{"compound": "Te₀.₆₁Sb₀.₃₂Si₀.₀₇ glass", "method": "r²SCAN with HSE06's shift", "remark": "a learned potential made the glass; this method failed a lab check: Tauc gap, between like materials", "calculated Eg (Tauc) [eV]": 0.794}
{"compound": "germanium-tellurium glass (50 at.% Ge and 50 at.% Te)", "method": "r²SCAN+rVV10", "remark": "a learned potential made the glass", "dens. [g/cm^3]": 5.531, "Young's modulus of elasticity [GPa]": 29.5, "average coordination number Z": 3.02, "energy of formation ΔEf [eV atom⁻¹]": 0.0656}
{"compound": "Se₀.₄₅Sb₀.₄Te₀.₁S₀.₀₅ glass", "method": "r2SCAN", "remark": "a learned potential made the glass", "εs": 31.3}
{"compound": "amorphous Si50La40Zr10 oxynitride with 20% N", "method": "r²SCAN+rVV10", "remark": "a learned potential made the glass", "dens. [g/cm^3]": 4.571, "Young's modulus of elasticity [GPa]": 87.6, "average coordination number of the cations": 5.47, "average bond length [angstrom]": 2.171, "energy of formation ΔEf [eV atom⁻¹]": -2.97}
{"compound": "Y₀.₃₅Si₀.₃B₀.₂Al₀.₁₅O₁.₆₅ glass", "method": "r2SCAN", "remark": "a learned potential made the glass", "εs": 9.74}
{"compound": "La₀.₅Ti₀.₃₁Nb₀.₁₉O₁.₈₅ glass", "method": "r²SCAN with HSE06's shift", "remark": "a learned potential made the glass", "calculated Eg (Tauc) [eV]": 4.68, "n at 633 nm": 2.139}
{"compound": "Zn₀.₅₂Ga₀.₂₈W₀.₂O₁.₅₄ glass", "method": "r²SCAN+rVV10", "remark": "a learned potential made the glass", "dens. [g/cm^3]": 5.701, "Young's modulus of elasticity [GPa]": 71.3, "average coordination number of the cations": 4.47, "average bond length [angstrom]": 1.922, "energy of formation ΔEf [eV atom⁻¹]": -1.90}
{"compound": "arsenic-tellurium-selenium glass (20 at.% As, 20 at.% Te and 60 at.% Se)", "method": "r²SCAN+rVV10", "remark": "a learned potential made the glass", "dens. [g/cm^3]": 4.729, "Young's modulus of elasticity [GPa]": 15.7, "average coordination number Z": 2.25, "average bond length [angstrom]": 2.489, "energy of formation ΔEf [eV atom⁻¹]": 0.0325}
{"compound": "aluminum silicon yttrium oxynitride glass (Al₀.₆₁Si₀.₂₂Y₀.₁₇O₀.₆₄₄N₀.₆₄₄)", "method": "r²SCAN+rVV10", "remark": "a learned potential made the glass", "dens. [g/cm^3]": 3.461, "Young's modulus of elasticity [GPa]": 166, "average coordination number of the cations": 4.50, "average bond length [angstrom]": 1.946, "energy of formation ΔEf [eV atom⁻¹]": -2.28}
{"compound": "Si₀.₅₁B₀.₄₂K₀.₀₇O₁.₆₉ glass", "method": "r2SCAN", "remark": "a learned potential made the glass", "εs": 4.29}
{"compound": "silicon-carbon glass (31 at.% Si and 69 at.% C, 2.896 g/cc)", "method": "r²SCAN+rVV10", "remark": "a learned potential made the glass", "Young's modulus of elasticity [GPa]": 314, "average bond length [angstrom]": 1.762, "energy of formation ΔEf [eV atom⁻¹]": 0.475, "pressure (p) [GPa]": 4.3}
{"compound": "Al₀.₅₅Ta₀.₄₅O₁.₉₅ glass", "method": "a learned potential", "dens. [g/cm^3]": 5.327, "total atomic number density [atoms/nm³]": 74.26, "average coordination number of the cations": 4.922}